With hybrid DFT (HSE06), we obtain for Cu substituting for Ga in gallium nitride (GaN) (charge +1, spin 3/2, about C3v symmetry, nucleus: Ga with 4 N at 1.94 to 1.96 Å, 6.37 Å from the atom with the most spin, mean of 6 alike) (remark: the isotropic part lacks core polarization) a ⁶⁹Ga A-tensor eigenvalue of least magnitude of -1.76 MHz, a gallium-69 hyperfine parameter along the principal axis of second-strongest coupling of -2.74 MHz and a gallium-69 hyperfine parameter along the principal axis of strongest coupling of -2.82 MHz.

With hybrid DFT (HSE06), we obtain for N on O's site in β-Ga2O3 in C2/m (charge +2, spin 1/2, on the O site with 3 Ga at a mean 1.91 Å, about C1 symmetry, nucleus: Ga with 5 O at 1.92 to 2.09 Å and 1 N at 2.10 Å, 2.1 Å from the atom with the most spin) (remark: the isotropic part lacks core polarization) a ⁶⁹Ga A-tensor eigenvalue of least magnitude of -51.0 MHz, a gallium-69 hyperfine parameter along the principal axis of second-strongest coupling of -56.3 MHz and a gallium-69 hyperfine parameter along the principal axis of strongest coupling of -57.2 MHz.

With hybrid DFT (HSE06), we obtain for Os substituting for Ga in indium gallium zinc oxide (InGaZnO4) in P2/m, #10 (Ga and Zn ordered in rows, charge +3, spin 1, about Cs symmetry, nucleus: Ga with 4 O at 1.83 to 1.93 Å, 3.28 Å from the atom with the most spin) (remark: the isotropic part lacks core polarization) a ⁶⁹Ga A-tensor eigenvalue of least magnitude of 13.0 MHz, a gallium-69 hyperfine parameter along the principal axis of second-strongest coupling of 13.5 MHz and a gallium-69 hyperfine parameter along the principal axis of strongest coupling of 18.0 MHz.